Relaxed structures from a DFT study of In at the coincidence interface of Cu(111) with N-terminated wurtzite AlN(000-1)

They can include metastable forms and reference structures, such as a clean host or a free molecule. Learned potentials proposed many of the starting structures, and made any amorphous part.

A slab (Al36Cu88N36, net moment 5.9 μB), relaxed in r2SCAN with the first 31 atoms held:
160
Lattice="8.849 2.1896 0 -6.3207 6.5687 0 0 0 35.87" pbc="T T F"
N 1.267 1.196 14.029
N 4.219 1.945 14.029
N 7.164 2.667 14.021
N -0.851 3.387 14.015
N 2.095 4.127 14.029
N 5.051 4.865 14.015
N -2.94 5.584 14.015
N -0.003 6.316 14.021
N 2.949 7.043 14.021
Al 0.829 2.896 14.648
Al 3.787 3.656 14.648
Al -3.355 7.284 14.648
Al -4.211 4.38 14.658
Al 6.729 4.367 14.658
Al -1.257 5.089 14.658
Al 1.676 5.836 14.672
Al -0.412 8.021 14.672
Al 2.525 8.737 14.672
Cu -0.004 0.984 17.049
Cu 6.314 3.134 16.995
Cu -1.249 3.168 16.955
Cu -2.552 5.348 16.955
Cu 0.017 5.346 16.995
Cu 2.546 5.334 17.049
Cu 5.061 5.319 16.955
Cu -5.071 5.355 16.995
Cu -1.282 7.519 17.049
Cu 1.263 7.531 16.978
Cu 2.513 0.97 17.111
Cu 3.792 3.136 17.111
Cu 1.276 3.161 17.111
N 0.842 2.909 6.502
N 4.634 6.559 6.502
N -0.423 8.018 6.501
N 3.791 3.639 6.729
N 6.741 4.369 6.729
N -1.265 5.098 6.729
N 1.684 5.828 6.728
N -3.372 7.288 6.729
N 2.527 8.748 6.728
Al 1.244 1.284 7.069
Al 4.29 1.914 7.068
Al 7.104 2.61 7.066
Al -0.767 3.373 7.067
Al 2.048 4.07 7.069
Al 5.036 4.933 7.067
Al -3.008 5.53 7.067
Al -0.02 6.393 7.066
Al 3.025 7.023 7.066
N 1.265 1.201 9.017
N 4.208 1.938 9.017
N 7.166 2.669 9.015
N -0.848 3.396 9.016
N 2.109 4.129 9.017
N 5.055 4.851 9.016
N -2.947 5.59 9.016
N 0.001 6.31 9.015
N 2.943 7.047 9.015
Al 0.842 2.908 9.585
Al 3.79 3.639 9.596
Al 6.74 4.368 9.592
Al -1.264 5.098 9.592
Al 1.685 5.829 9.594
Al 4.634 6.56 9.58
Al -3.372 7.289 9.596
Al -0.423 8.018 9.583
Al 2.527 8.748 9.594
N 0.841 2.907 11.512
N 3.789 3.64 11.519
N 6.738 4.367 11.512
N -1.262 5.097 11.511
N 1.685 5.829 11.515
N 4.634 6.562 11.505
N -3.37 7.29 11.519
N -0.423 8.017 11.508
N 2.526 8.749 11.515
Al 1.263 1.203 12.104
Al 4.216 1.938 12.103
Al 7.161 2.665 12.1
Al -0.847 3.392 12.094
Al 2.102 4.127 12.104
Al 5.054 4.86 12.094
Al -2.947 5.584 12.094
Al 0 6.315 12.099
Al 2.949 7.046 12.1
Cu -0.01 2.424 19.117
Cu 5.069 2.409 19.133
Cu 7.582 2.41 19.11
Cu -3.803 4.603 19.067
Cu -1.268 4.617 19.065
Cu 1.263 4.624 19.134
Cu 3.798 4.611 19.121
Cu 6.325 4.604 19.065
Cu -5.075 6.788 19.131
Cu -2.533 6.789 19.119
Cu 0.005 6.8 19.109
Cu 2.52 6.8 19.11
Cu 2.526 2.419 19.16
Cu -2.537 3.871 21.135
Cu -1.277 1.68 21.159
Cu 1.252 1.68 21.179
Cu 3.793 1.681 21.185
Cu 6.321 1.679 21.181
Cu -0.016 3.873 21.164
Cu 2.521 3.88 21.186
Cu 5.055 3.877 21.169
Cu -3.796 6.055 21.165
Cu -1.267 6.056 21.16
Cu 1.258 6.066 21.182
Cu 3.788 6.066 21.167
Cu 2.52 8.246 21.182
Cu -0.012 0.948 23.232
Cu 2.519 0.949 23.23
Cu -1.282 3.135 23.229
Cu 1.248 3.14 23.231
Cu 3.784 3.144 23.238
Cu 6.313 3.141 23.237
Cu -5.061 5.327 23.243
Cu -2.539 5.322 23.226
Cu -0.012 5.326 23.233
Cu 2.521 5.333 23.243
Cu 5.05 5.333 23.237
Cu -1.27 7.515 23.232
Cu 1.258 7.516 23.251
Cu -0.018 2.402 25.292
Cu 2.51 2.407 25.288
Cu 5.044 2.412 25.288
Cu 7.582 2.406 25.298
Cu -3.802 4.587 25.319
Cu -1.283 4.584 25.291
Cu 1.243 4.59 25.293
Cu 3.782 4.601 25.305
Cu 6.308 4.593 25.315
Cu -5.067 6.78 25.296
Cu -2.546 6.779 25.281
Cu -0.016 6.781 25.297
Cu 2.528 6.78 25.313
Cu 1.238 1.663 27.335
Cu 3.785 1.667 27.316
Cu 6.311 1.677 27.32
Cu 2.522 3.864 27.33
Cu -1.281 6.035 27.324
Cu 1.261 6.049 27.332
Cu -1.284 1.69 27.372
Cu -2.546 3.844 27.41
Cu -0.045 3.844 27.37
Cu 5.045 3.895 27.383
Cu -3.829 6.03 27.363
Cu 3.806 6.053 27.434
Cu 2.539 8.213 27.375
Cu -0.012 0.927 29.326
Cu 2.511 0.968 29.346
Cu 3.769 3.122 29.343
Cu 6.309 3.062 29.328
Cu 2.429 5.266 29.333
Cu -2.509 5.414 29.303
Cu 1.247 3.105 29.352
Cu -0.024 5.339 29.351
Cu -1.284 7.523 29.387
Cu 1.238 7.495 29.353

A slab (Al36Cu87InN36, net moment 4.8 μB), relaxed in r2SCAN with the first 31 atoms held:
160
Lattice="8.849 2.1896 0 -6.3207 6.5687 0 0 0 35.87" pbc="T T F"
N 1.267 1.196 14.029
N 4.219 1.945 14.029
N 7.164 2.667 14.021
N -0.851 3.387 14.015
N 2.095 4.127 14.029
N 5.051 4.865 14.015
N -2.94 5.584 14.015
N -0.003 6.316 14.021
N 2.949 7.043 14.021
Al 0.829 2.896 14.648
Al 3.787 3.656 14.648
Al -3.355 7.284 14.648
Al -4.211 4.38 14.658
Al 6.729 4.367 14.658
Al -1.257 5.089 14.658
Al 1.676 5.836 14.672
Al -0.412 8.021 14.672
Al 2.525 8.737 14.672
Cu -0.004 0.984 17.049
Cu 6.314 3.134 16.995
Cu -1.249 3.168 16.955
Cu -2.552 5.348 16.955
Cu 0.017 5.346 16.995
Cu 2.546 5.334 17.049
Cu 5.061 5.319 16.955
Cu -5.071 5.355 16.995
Cu -1.282 7.519 17.049
Cu 1.263 7.531 16.978
Cu 2.513 0.97 17.111
Cu 3.792 3.136 17.111
Cu 1.276 3.161 17.111
In 0.409 4.661 4.921
N 0.826 2.972 6.474
N -1.183 5.065 6.487
N 1.627 5.76 6.487
N 4.64 6.536 6.497
N -0.417 7.994 6.56
N -3.366 7.276 6.683
N 2.527 8.734 6.683
N 3.786 3.624 6.766
N 6.752 4.358 6.765
Al -2.92 5.499 6.939
Al 2.961 6.954 6.939
Al 1.245 1.278 7.017
Al 4.29 1.9 7.094
Al 7.11 2.597 7.091
Al 5.041 4.914 7.082
Al -0.011 6.356 7.126
Al -0.819 3.405 7.17
Al 2.078 4.123 7.171
N 1.26 1.218 8.97
N 4.206 1.94 9.033
N 7.167 2.671 9.031
N 5.056 4.848 9.028
N -2.931 5.589 8.952
N 0.001 6.309 9.045
N 2.929 7.038 8.951
N -0.839 3.395 9.06
N 2.1 4.123 9.062
Al -4.22 4.387 9.524
Al 0.844 2.899 9.629
Al 3.794 3.637 9.616
Al 6.737 4.364 9.611
Al -1.272 5.108 9.604
Al 1.687 5.841 9.607
Al -3.374 7.276 9.564
Al -0.422 8.016 9.592
Al 2.535 8.738 9.562
N 0.843 2.901 11.534
N 3.79 3.64 11.53
N 6.737 4.367 11.523
N -1.267 5.098 11.519
N 1.688 5.832 11.523
N 4.633 6.567 11.478
N -3.375 7.286 11.5
N -0.423 8.019 11.516
N 2.532 8.748 11.496
Al 1.265 1.195 12.107
Al 4.213 1.934 12.101
Al 7.165 2.663 12.096
Al -0.85 3.393 12.1
Al 2.105 4.129 12.11
Al 5.052 4.868 12.089
Al -2.953 5.584 12.089
Al -0.001 6.316 12.1
Al 2.955 7.049 12.095
Cu -0.01 2.425 19.12
Cu 5.067 2.41 19.132
Cu 7.581 2.412 19.11
Cu -3.805 4.604 19.065
Cu -1.27 4.618 19.068
Cu 1.261 4.626 19.132
Cu 3.797 4.612 19.119
Cu 6.325 4.606 19.064
Cu -5.076 6.79 19.131
Cu -2.535 6.789 19.119
Cu 0.002 6.802 19.11
Cu 2.518 6.802 19.111
Cu 2.524 2.418 19.16
Cu -2.539 3.875 21.136
Cu -1.279 1.686 21.162
Cu 1.251 1.681 21.182
Cu 3.792 1.682 21.183
Cu 6.318 1.684 21.182
Cu -0.017 3.878 21.166
Cu 2.518 3.882 21.18
Cu 5.053 3.88 21.165
Cu -3.798 6.055 21.166
Cu -1.268 6.06 21.165
Cu 1.253 6.069 21.182
Cu 3.784 6.069 21.163
Cu 2.516 8.251 21.181
Cu 2.519 0.949 23.229
Cu -0.015 0.954 23.234
Cu -1.282 3.148 23.231
Cu 1.25 3.144 23.232
Cu 3.782 3.147 23.228
Cu 6.309 3.149 23.233
Cu -5.068 5.331 23.239
Cu -2.538 5.325 23.235
Cu -0.018 5.331 23.247
Cu 2.514 5.336 23.235
Cu 5.045 5.338 23.23
Cu -1.273 7.519 23.236
Cu 1.252 7.523 23.248
Cu -0.019 2.415 25.287
Cu 2.516 2.409 25.284
Cu 5.042 2.418 25.284
Cu 7.571 2.419 25.295
Cu -3.808 4.595 25.309
Cu -1.283 4.595 25.329
Cu 1.241 4.597 25.299
Cu 3.775 4.602 25.29
Cu 6.303 4.605 25.3
Cu -5.065 6.786 25.288
Cu -2.54 6.781 25.289
Cu -0.02 6.786 25.307
Cu 2.508 6.777 25.302
Cu 1.234 1.679 27.316
Cu 3.778 1.662 27.314
Cu 6.308 1.674 27.323
Cu 2.514 3.883 27.328
Cu 2.514 8.238 27.312
Cu -1.284 1.726 27.366
Cu -2.545 3.866 27.4
Cu -0.037 3.87 27.396
Cu 5.05 3.901 27.36
Cu -3.773 6.029 27.374
Cu -1.288 6.031 27.401
Cu 1.204 6.035 27.38
Cu 3.805 6.049 27.372
Cu 2.517 0.946 29.334
Cu -0.002 0.955 29.333
Cu 1.317 3.102 29.315
Cu 3.777 3.143 29.34
Cu 6.323 3.104 29.315
Cu 2.509 5.327 29.32
Cu -5.132 5.357 29.32
Cu 1.251 7.532 29.348
Cu -1.285 7.591 29.313
